According to DFT (PBEsol), Pt₂NbTaSSe₇ (Pm) has a theoretical bandgap energy of 0.00 eV.
According to DFT (PBE), a (110)-oriented surface of BN (boron nitride) (F-43m) (3.8 Å film) has a theoretical bandgap energy of 0.52 eV. Experiment gives bulk BN (cubic, F-43m) a band gap of 6.5 eV (300 K).
According to HSEsol, a sheet of CrNbSe3S has a theoretical bandgap energy of 0.00 eV.
At the PBE+D3(BJ) level, ScAlO₃ (P3m1) shows a theoretical bandgap energy of 3.58 eV.
According to HSEsol, ZnMg₃Se₄ (Cmmm) has a theoretical bandgap energy of 1.19 eV.
According to PBE+D3(BJ), a sheet of HfTiS4 (P2/m) (1 layer) has a theoretical bandgap energy of 0.39 eV.
At the optB86b-vdW level, NiSi₂P₃ (Imm2) shows a theoretical bandgap energy of 0.00 eV.
According to HSE03, HgCd₃SeTe₃ (R3m) has a theoretical bandgap energy of 0.93 eV.
At the SCAN level, GeSi5 (Imm2) shows a theoretical bandgap energy of 0.82 eV.
At the HSE06+D3(BJ) level, a 2D sheet of Bi₂Sb₂Se₃STe₂ (Pm) (1 layer) shows a theoretical bandgap energy of 1.46 eV.
According to DFT (PBE), CSi₃(11-20) surface (R3m) (10.2 Å film) has a theoretical bandgap energy of 0.00 eV.
At the DFT (PBE) level, the (10-10) surface of wurtzite AlAs (P63mc) (7.0 Å film) shows a theoretical bandgap energy of 1.62 eV. As measured, bulk AlAs (F-43m) has a band gap of 2.16 eV (approximate).
At the RPBE+D3 level, BiSbSe3 (C2/m) shows a theoretical bandgap energy of 0.00 eV.
At the DFT (PBEsol) level, a sheet of Al2PBr shows a theoretical bandgap energy of 0.46 eV.
At the r2SCAN+SOC level, NbTiSi₄(110) surface (F222) (4.1 Å film) shows a theoretical bandgap energy of 0.00 eV.
According to PBE+D3, a 2D sheet of HgPbSeTe (P6₃mc) (2 layers) (remark: doubtful: the gap is so narrow that the bands may be crossed or inverted) has a theoretical bandgap energy of 0.12 eV.